Simulation summary

We ran DFT-PBEsol on the (010) surface of MgCdZn2O4 (Cm) (5.0 Å film) and found that its surface energy is 1.04 J/m2.

We ran DFT-PBEsol on the (11-20) surface of LiVOS (R3m, #160) (5.9 Å film) (remark: doubtful: the cells may differ in a second way, such as a distortion that only some of them made, so their differences needn't come from the stated change) and found that its surface energy is 0.49 J/m2.

When the (0 0 1) surface of Ti3CN2 (I4/mmm, #139) (19.1 Å film) is calculated with DFT-PBE (remark: doubtful: it includes the strain energy of another functional's geometry), the surface energy is 1.06 J/m2.

We ran rSCAN on the (010) surface of thenardite (Na2SO4) (Fddd) (7.3 Å film) (remark: doubtful: it includes the strain energy of another functional's geometry) and found that its surface energy is 0.52 J/m2.